Simulation summary

r²SCAN+rVV10 on r²SCAN geometries run on Al (aluminium) (space group Fm-3m, cubic), brittle cleavage on a (111) plane containing an interstitial hydrogen layer, Γ_H = 14.52 nm⁻² (1 per primitive 2D cell), cell charge q = 0, cleaved between atomic planes spaced by 2.30 Å (remark: the guests by themselves already part the crystal) finished: relaxed ΔW_sep per H atom (bulk-to-surface E_seg, negative if embrittling) = -0.38 eV, relative shift of the relaxed separation work from the pure-crystal value = -39.9 %